Calculated properties

diffusion of the pair of substitutional B and a vacancy on Si sites along the (113) twin boundary in C54 TiSi2 (a < b < c) was studied in PBEsol (remark: not checked against measurements), where its defect formation energy at the boundary minus that of the same defect in bulk TiSi$_2$ equals -2.94 eV.